First-principles data

| Crystal | Space group | Case | Theory | Remark | Average bond length from Mn to its 6 closest atoms [angstrom] |
|---|---|---|---|---|---|
| MgMnMo2O8 | P-1 | (2,2) superlattice | r2SCAN | not the ground state | 2.123 |